First-principles data

[r2SCAN on HSE06 geometries] 4H-silicon carbide in P6_3mc, iron substitutional on silicon (FeSi), 4H polytype, charge 0, spin 2, on the hexagonal site of Si, about Cs symmetry, nucleus: Fe with 4 C at 1.98 Å, part of the defect and with the most spin (remark: transition-metal guests' couplings missed their lab check; the orbital term is left out, and may be large): ⁵⁷Fe Fermi contact coupling = -5.35 MHz, anisotropic ⁵⁷Fe hyperfine coupling constant b (A∥ = a + 2b) = -2.10 MHz
[PBEsol on HSE06 geometries] wurtzite GaN in P63mc, Fe on Ga's site, charge -1, spin 2, about Cs symmetry, nucleus: Fe with 4 N at 2.03 to 2.06 Å, part of the defect and with the most spin (remark: transition-metal guests' couplings missed their lab check; not a gapped ground state in this method; the orbital term is left out, and may be large): ⁵⁷Fe Fermi contact coupling = -11.7 MHz, anisotropic ⁵⁷Fe hyperfine coupling constant b (A∥ = a + 2b) = 2.06 MHz
[PBEsol on HSE06 geometries] c-silicon, iron in an interstitial position (Fe_i), charge +1, spin 3/2, about C3v symmetry, nucleus: Fe with 10 Si at 2.42 to 2.80 Å, part of the defect and with the most spin (remark: transition-metal guests' couplings missed their lab check; the orbital term is left out, and may be large): ⁵⁷Fe Fermi contact coupling = -10.8 MHz, anisotropic ⁵⁷Fe hyperfine coupling constant b (A∥ = a + 2b) = 0.66 MHz